r2SCAN predicts that Ga₂Zn₄Ba (Cmmm) has a reflectance (450 nm) of 69 %, a reflectance (550 nm) of 65 %, a reflectance (633 nm) of 63 % and a reflectance (650 nm) of 62 %.

r2SCAN gives La2Ni3InSi4 (P-4m2) a reflectance (450 nm) of 48 %, a reflectance (550 nm) of 47 %, a reflectance (633 nm) of 47 % and a reflectance (650 nm) of 47 %.

r2SCAN gives CoMnB (Fmmm) a reflectance (450 nm) of 54 %, a reflectance (550 nm) of 51 %, a reflectance (633 nm) of 53 % and a reflectance (650 nm) of 53 %.

r2SCAN+rVV10 predicts that La2Y2O (P4/mmm) has a reflectance (450 nm) of 58 %, a reflectance (550 nm) of 63 %, a reflectance (633 nm) of 62 % and a reflectance (650 nm) of 62 %.